DFT (PBEsol) gives ZnCd3Hg6S2Te8 [Cm] a volume of 32 Å³ per atom.

PBEsol+D3 predicts that a (112̄0)-oriented surface of In₃Ga₂P₄Sb [No. 160] (6.2 Å film) has an E_vac − E_VBM of 5.1 eV.

PBEsol+DMFT predicts that Co₂In₃ [No. 164] has a largest long-lived d-shell local moment in the paramagnetic state of 0.402 μB and a max. instantaneous d moment of 1.432 μB.

HSEsol predicts that a (100) slab of SrZnAsF (about 8 Å thick, with Bi for the outermost As) has a calculated band gap of 0.7 eV.